DFT results

With RPBE, we obtain for Ca migration along the Σ5 (210)[001] symmetric tilt grain boundary in fcc Rh (remark: the same calculation in r2SCAN missed its lab check; may depend on the cell's width) an activation energy in the easiest direction minus the bulk value of -0.27 eV and a Qgb,min − Q_bulk + E_seg of -2.19 eV.